{"formula": "BaTe2O6", "sg": "Cmcm", "case": "(110) surface, ending in O (out of BaO) over Te, 2 O, Ba (out of BaO) and 2 O", "xc": "DFT (r2SCAN)", "direction-averaged surface stress (tensile positive) [N/m]": 1.1}
{"formula": "La2MnO6V", "sg": "P21/c, #14", "case": "(10-1)-oriented surface, top layer O, then O and O", "xc": "r2SCAN+U", "direction-averaged surface stress (tensile positive) [N/m]": 0.3}
{"formula": "inverse perovskite Ba3PbO", "sg": "Pm-3m", "case": "(110) surface, ending in half a plane of Ba over BaPbO", "xc": "r2SCAN+rVV10", "direction-averaged surface stress (tensile positive) [N/m]": 0.7}
{"formula": "Ag2O8P2V", "sg": "P21/c, #14", "case": "(011)-oriented surface, top layer half a plane of O, then half a plane of O and Ag2O", "xc": "r2SCAN+U", "direction-averaged surface stress (tensile positive) [N/m]": 0.3}
{"formula": "BiMoO4", "sg": "Cmcm, #63", "case": "(100)-oriented surface, top layer BiMoO4, then BiMoO4", "xc": "DFT (r2SCAN)", "direction-averaged surface stress (tensile positive) [N/m]": 0.8}
{"formula": "PSSe3Y", "sg": "P-1, #2", "case": "(010)-oriented surface, top layer Se, then Se and PSe", "xc": "r2SCAN+rVV10", "direction-averaged surface stress (tensile positive) [N/m]": -0.2}
{"formula": "Bi3O7V", "sg": "P-1, #2", "case": "(001)-oriented surface, top layer Bi, then O", "xc": "DFT (r2SCAN)", "direction-averaged surface stress (tensile positive) [N/m]": 0.4}
{"formula": "tetragonal Na3PS4", "sg": "P-421c, #114", "case": "(100)-oriented surface, top layer S, then S and Na3P", "xc": "DFT (r2SCAN)", "direction-averaged surface stress (tensile positive) [N/m]": 0.5}
{"formula": "CoF6Mo", "sg": "R-3, #148", "case": "(01-12)-oriented surface, top layer half a plane of F, then 2 F and CoMo", "xc": "r2SCAN+U", "direction-averaged surface stress (tensile positive) [N/m]": 0.1}
{"formula": "CoFeSn4", "sg": "I422, #97", "case": "(110)-oriented surface, top layer half a plane of Sn, then Sn and FeCo", "xc": "DFT (r2SCAN)", "direction-averaged surface stress (tensile positive) [N/m]": 2.7}
{"formula": "O7Sn2Sr3", "sg": "I4/mmm, #139", "case": "(001)-oriented surface, top layer O, then Sr", "xc": "DFT (r2SCAN)", "direction-averaged surface stress (tensile positive) [N/m]": 1.3}
{"formula": "B2CPd2Y", "sg": "I4/mmm, #139", "case": "(101)-oriented surface, top layer half a plane of Y, then Pd", "xc": "DFT (r2SCAN)", "direction-averaged surface stress (tensile positive) [N/m]": 1.5}
{"formula": "pyrite-type MnTe2", "case": "(100)-oriented surface, top layer Te, then Mn", "xc": "r2SCAN+rVV10", "direction-averaged surface stress (tensile positive) [N/m]": 0.8}
{"formula": "Pt2Mo-type MoNi2", "case": "(110)-oriented surface, top layer MoNi2, then MoNi2", "xc": "DFT (r2SCAN)", "direction-averaged surface stress (tensile positive) [N/m]": 2.9}
{"formula": "CaMnSb2", "sg": "P4/nmm, #129", "case": "(001)-oriented surface, top layer half a plane of Sb, then Ca", "xc": "r2SCAN+rVV10", "direction-averaged surface stress (tensile positive) [N/m]": 0.9}
{"formula": "BaMg12", "sg": "I4/mmm", "case": "(110) surface, ending in half a plane of BaMg2 over 2 Mg", "xc": "DFT (r2SCAN)", "direction-averaged surface stress (tensile positive) [N/m]": 0.5}
{"formula": "BO2SeY", "sg": "Cmc21, #36", "case": "(110)-oriented surface, top layer Se, then Y", "xc": "DFT (r2SCAN)", "direction-averaged surface stress (tensile positive) [N/m]": 0.6}
{"formula": "AlHf2Si2", "sg": "Immm, #71", "case": "(011)-oriented surface, top layer half a plane of Al, then HfSi", "xc": "DFT (r2SCAN)", "direction-averaged surface stress (tensile positive) [N/m]": 1.7}
{"formula": "AuMg2Sr", "sg": "Cmcm, #63", "case": "(001)-oriented surface, top layer Mg, then SrAu", "xc": "DFT (r2SCAN)", "direction-averaged surface stress (tensile positive) [N/m]": 0.5}
{"formula": "F6Li2Zr", "sg": "P-31m, #162", "case": "(10-10)-oriented surface, top layer LiF2, then ZrF2", "xc": "DFT (r2SCAN)", "direction-averaged surface stress (tensile positive) [N/m]": 0.2}
{"formula": "rock-salt CaTe", "case": "(110)-oriented surface, top layer half a plane of CaTe, then CaTe", "xc": "r2SCAN+rVV10", "direction-averaged surface stress (tensile positive) [N/m]": 0.4}
{"formula": "Al2GeHf", "sg": "I4/mmm, #139", "case": "(101)-oriented surface, top layer half a plane of Ge, then Al", "xc": "DFT (r2SCAN)", "direction-averaged surface stress (tensile positive) [N/m]": 1.3}
{"formula": "La4Co2Sn5", "sg": "C2/m", "case": "(20-1) surface, ending in half a plane of Sn over La", "xc": "DFT (r2SCAN)", "direction-averaged surface stress (tensile positive) [N/m]": 0.5}
{"formula": "ErIrSi", "sg": "Pnma, #62", "case": "(101)-oriented surface, top layer Er2Si, then Ir", "xc": "DFT (r2SCAN)", "direction-averaged surface stress (tensile positive) [N/m]": 1.2}